According to r2SCAN+rVV10, a surface N atom (bonded to 2 Si, and to O of the adsorbate; 2.5 Å below the adsorbate-free surface's top heavy atom) beside adsorbed atomic O on β-Si₃N₄(101̄0) slab terminated by 4.5 NH₂ and 4.5 NH per square nanometer of surface (coverage 0.76 per nm²) (remark: at best metastable, as a reacted form is lower; a bond of the surface opens) has a d_N-Si of 1.74 angstrom and a r(N_surf–O_ads) of 1.49 angstrom.